Simulation summary

Task: estimate the r2SCAN result for a (010) slab of Mn2CoAl2B2 (Cmmm) (slab: large).
Answer: r2SCAN-calculated oxygen adsorption energy ΔE_O 0.503 eV